Calculated properties

## As4HgMgSn2 (space group I-4, #82), Bi_Sn center (site 1 of 2), 1 in 8
optPBE-vdW results
computed HOMO-LUMO gap: 0.000 eV

## Be2Hg2MgSe3Te2 (space group Cm, #8)
DFT-LDA results
remark: doubtful: it includes the strain energy of another functional's geometry
Hg2Be3Se3Te2–Hg2Mg3Se3Te2 mixing energy (Cm endmembers as reference): 35.91 meV atom⁻¹

## Au8NbTi (space group P4/m, #83)
DFT-LDA results
remark: doubtful: it includes the strain energy of another functional's geometry
TiAu4–NbAu4 mixing energy (I4/m endmembers as reference): 5.471 meV atom⁻¹

## O5VY2 (space group C2/c, #15)
r2SCAN+rVV10 results
remark: doubtful: it includes the strain energy of another functional's geometry
ΔHf: -3.5 eV/atom

## Al2HfTi2 (space group P4/mbm, #127), (100) face, 7.4 Å film
mBEEF results
near-Fermi-level density of states (DOS, window half-width ≈ 0.2 eV): 1.109 states/eV per atom

## AuKTe2 (space group P4/mbm, #127), As_Te center, 1 in 16
BEEF-vdW results
computed HOMO-LUMO gap: 0.261 eV

## FeRbS2 (space group C2/m, #12), Cl_S center (2-fold site), 1 in 20
HSE results
remark: doubtful
computed largest gap near EF: 1.669 eV
computed HOMO-LUMO gap: 1.669 eV

## Zn4SSe3 (space group P-43m)
sX-LDA results
computed largest gap near EF: 2.417 eV
computed HOMO-LUMO gap: 2.417 eV

## BiCs2F6 (space group P-3m1, #164), (10-10) face, 11.2 Å film
DFT-LDA results
E_vac − EF: 5.4 eV

## InNSr (space group P4/nmm, #129), (100) face, 3.8 Å film
GGA-PBEsol results
electron affinity χ: 2.1 eV

## BaBi3 (space group Pm-3m), (311) surface, 6.1 Å film
HSE results
computed band-gap energy: 0.0 eV

## CoGeTa (space group P-43m, #215)
GGA-PBEsol results
ΔHf: -0.2 eV/atom